Simulation summary

With HISS, we obtain for Al on Si's site with added H near the interface of nitrided SiO2 on 4H-SiC(11-20) (2.1 Å deep in the 4H-SiC, measured from interface 1) (remark: one site in one model; one charge is only metastable; the passivant doesn't stay bonded at the defect; its depth differs with its charge; the same calculation in HSE06 missed its lab check) a transition level above valence band of 4H-SiC (0/-1) of 5.29 eV.